DD-PBE0 on HSE06 geometries gives an Y dopant on an Al site in α-Al2O3 (charge +1, spin 1/2, about C1 symmetry, nucleus: Al with 6 O at 1.84 to 1.96 Å, 1.94 Å from the atom with the most spin) a ²⁷Al quadrupolar coupling constant of 3.99 MHz and a site spin magnetisation (Voronoi-cell integration) of -0.002 electrons.